Calculated properties

Calculations on H2O adsorbed on Ru(10-15) precovered with 1.2 chd per nm² (1.69 nm² cell, chd: 1,3-cyclohexadiene) with r2SCAN+rVV10//rev-vdW-DF2 (remark: the same calculation in rev-vdW-DF2 missed its lab check on clean surfaces; the clean surface's cell may differ in width) yield a ΔE_ads relative to the clean surface (positive = weaker adsorption) of 0.21 eV.